DFT results

Q: What does r2SCAN+U give for the Cs2Cr(SO4)2·6H2O (10-2) surface (P2_1/c, no. 14) (top layer H, then O, a half-occupied layer of H, a half-occupied layer of H, H and O)?
A: The empty surface states below conduction bottom is 0.28 eV and the tensile surface stress averaged over directions is 0.4 N/m.

Q: What does r2SCAN+U give for the BaCo2(PO4)2 (01-15) surface (R-3, no. 148) (top layer O, then O)?
A: The empty surface states below conduction bottom is 0.23 eV and the tensile surface stress averaged over directions is 0.8 N/m.

Task: estimate the DFT (r2SCAN) result for the (101) surface of Sr3Cu2Sc2O5S2 (I4/mmm) (ending in half a plane of Sr over O).
Answer: empty surface states below conduction bottom 0.30 eV and tensile surface stress averaged over directions 0.8 N/m

Task: estimate the DFT (r2SCAN) result for the (100) surface of Dy2ZrS5 (Pnma) (ending in half a plane of Zr2S2 over 2 S) (remark: 4f levels left out).
Answer: empty surface states below conduction bottom 0.14 eV and tensile surface stress averaged over directions 1.3 N/m

Task: estimate the DFT (r2SCAN) result for the wurtzite beryllium telluride (10-10) surface (top layer BeTe, then BeTe).
Answer: empty surface states below conduction bottom 0.21 eV and tensile surface stress averaged over directions 0.1 N/m

Task: estimate the DFT (r2SCAN) result for the Hf2NiRuSb2 (110) surface (I-42d, no. 122) (top layer Hf2NiRuSb2, then Hf2NiRuSb2).
Answer: empty surface states below conduction bottom 0.30 eV and tensile surface stress averaged over directions 1.6 N/m

Q: What does r2SCAN+U give for the (01-12) surface of CoHfF6 (R-3m) (ending in half a plane of F over CoHfF4)?
A: The empty surface states below conduction bottom is 0.41 eV and the tensile surface stress averaged over directions is 1.1 N/m.

Q: What does DFT (r2SCAN) give for the Ba4ZrN4 (011) surface (P-1, no. 2) (top layer Ba, then Ba and N) (remark: The ionisation energy lies outside the usual range, so it may be wrong)?
A: The empty surface states below conduction bottom is 0.84 eV and the tensile surface stress averaged over directions is 0.8 N/m.

Q: What does DFT (r2SCAN) give for the Sr6Si2O (10-1) surface (P2_1/c, no. 14) (top layer Sr, then Sr and Sr)?
A: The empty surface states below conduction bottom is 0.12 eV and the tensile surface stress averaged over directions is 1.2 N/m.

Task: estimate the r2SCAN+rVV10 result for the Bi3InSn2Se8 (100) surface (C2/m, no. 12) (top layer Sn, then 2 Se).
Answer: empty surface states below conduction bottom 0.27 eV and tensile surface stress averaged over directions 0.4 N/m

Task: estimate the DFT (r2SCAN) result for the SrMgGe (001) surface (Pnma, no. 62) (top layer Sr, then Ge).
Answer: empty surface states below conduction bottom 0.16 eV and tensile surface stress averaged over directions 0.6 N/m

Task: estimate the DFT (r2SCAN) result for the (10-10) surface of SrGaSbO (P63mc) (ending in half a plane of Ga2O2 over SrSb).
Answer: empty surface states below conduction bottom 0.41 eV and tensile surface stress averaged over directions -0.1 N/m